DFT results

At the MACE-MPA-0+D3(BJ) (machine-learned potential) level, a Sn-on-Ga substitution in GaInN2 [#160] (1 in every 7 substituted) shows a substitution energy of 1.04 eV.
At the PBE level, the (010) surface of SiO2 [Pna21] (7.1 Å film) shows a surface energy of 1.87 J/m². As measured, SiO2 (amorphous) has a mean surface energy of 0.259 J/m² (296 K, heat of solution).
At the PET-OMat-S+D3(BJ) (machine-learned potential) level, a sheet of SSb4SeTe4 [#6] (2 ML) shows a cleavage energy of 0.42 J/m².
According to PBEsol, Al2AsGa2P3 [#38] has a density of 3.590 g/cm³, a mean distance to the nearest neighbour of 2.373 Å, a lattice constant a of 3.897 Å, a lattice constant b of 7.792 Å, a lattice constant c of 11.01 Å and a mean distance from Al to its 4 nearest neighbours of 2.386 Å.